monoclinic PdSeS (P2$_{1}$/c) by PBEsol => E$_{form}$ -0.29 eV per atom
rhombohedral CdPbSSe (R3m) by PBEsol (remark: doubtful: it includes the strain energy of another functional's geometry) => E$_{form}$ -0.51 eV per atom
HfO2 (Pca21) by PW91 (remark: doubtful: it includes the strain energy of another functional's geometry) => E$_{form}$ -3.60 eV per atom [experiment: HfO2 (phase not stated): formation enthalpy = -271 kcal/mol, or -3.92 eV/atom (298 K)]
monoclinic PbTaScGe$_{3}$ (C2) by PBE => E$_{form}$ -0.10 eV per atom
rhombohedral AlGaO$_{3}$ (R3c) by PBE+D3(BJ) => E$_{form}$ -2.47 eV per atom
monoclinic FePTe$_{3}$ (C2/m), 2D slab, 1-layer slab by rev-vdW-DF2 => E$_{form}$ 0.08 eV per atom
δ-rubidium triiodoplumbate by PET-OMat-S (machine-learned potential) => E$_{form}$ -1.14 eV per atom
tetragonal InSc$_{2}$Y$_{2}$N$_{5}$ (I4mm) by PBE (remark: doubtful: it includes the strain energy of another functional's geometry) => E$_{form}$ -1.53 eV per atom
B20 nickel monosilicide by r2SCAN (remark: doubtful: it includes the strain energy of another functional's geometry) => E$_{form}$ -0.36 eV per atom [experiment: NiSi (Pnma): formation enthalpy = -89.6 kJ/mol, or -0.464 eV/atom (298 K)]
monoclinic ordered Hf$_{0.5}$Ti$_{0.5}$VSi$_{4}$ (Cm) by PBEsol (remark: doubtful: it includes the strain energy of another functional's geometry) => E$_{form}$ -0.49 eV per atom
rhombohedral BiTlSeTe (R3m) by LDA => E$_{form}$ -0.32 eV per atom
trigonal Hf$_{3}$SeS$_{5}$ (P31m) by rev-vdW-DF2 => E$_{form}$ -1.74 eV per atom